DFT results

| formula | system | functional | remark | result |
|---|---|---|---|---|
| freestanding (001)-oriented tetragonal ZrO2 (P42/nmc) thin film with a thickness of 5 cation layers | bare slab, Miller indices for a 3.6 × 3.6 × 5.2 Å cell | HSE06 on r2SCAN+rVV10 geometries | this method missed its lab check; the k-mesh can miss a band edge | ionisation energy I from bulk Ev (mean of top and bottom faces) 8.82 eV |
| a free-standing (100) film of 6 cation layers cut from non-polar orthorhombic (Pbcn) HfO2 | indexed on a 4.9 × 5.7 × 5.2 Å cell, at +1.5% biaxial strain, bare | r2SCAN+rVV10 | not checked against measurements; the k-mesh can miss a band edge | IP (average of both sides) 7.79 eV; mean electron affinity of the two faces 3.08 eV; calculated Eg (counting any surface states) 4.70 eV |
| substrate-free Hf0.5Zr0.5O2 film 8 cation layers thick, cut parallel to the (-101) plane of the monoclinic P21/c crystal | Hf and Zr alternating plane by plane, 1 surface O swapped for 2 F apiece on each side of a cell of area 35 Å² | r2SCAN+rVV10 | the same calculation in HSE06 missed its lab check; the k-mesh can miss a band edge | ionisation energy I from bulk Ev (mean of top and bottom faces) 8.66 eV |